Calculated properties

Bi₄As₂Se₃ in P-3m1, no. 164 by optB86b-vdW => formation energy -0.20 eV atom⁻¹
α-lithium nitride by DFT-r2SCAN => ρ_calc 1.33 g/cm3, crystal binding energy relative to isolated atoms 2.83 eV atom⁻¹; vs measured: density 1.28 g/cm³